Computed values

the reaction COOH* → CO2* + H* on Al/Cu-terminated η2-CuAl(001) (axes b < c < a) by harmonic transition-state theory on RPBE//rev-vdW-DF2 -> lg(k_fwd/s⁻¹) at 200 °C 1.6, lg(k_fwd/s⁻¹) at 300 °C 3.5, lg(k_fwd/s⁻¹) at 400 °C 4.9, log10 of the backward rate constant in site⁻¹ s⁻¹ at 300 °C and unit coverages 0.0
CH₃CH(CH₃)OH* → CH₃CH(CH₂)OH* + H* on Rh(111) at a MeCp precoverage of 1.9 nm⁻², periodic surface cell of 1.57 square nanometres by harmonic transition-state theory on rev-vdW-DF2 (remark: this method missed its lab check on clean surfaces' barriers; may be too fast, as any rise to the separated fragments isn't counted) -> lg(k_fwd/s⁻¹) at 200 °C 6.0, lg(k_fwd/s⁻¹) at 300 °C 7.1, lg(k_fwd/s⁻¹) at 400 °C 7.9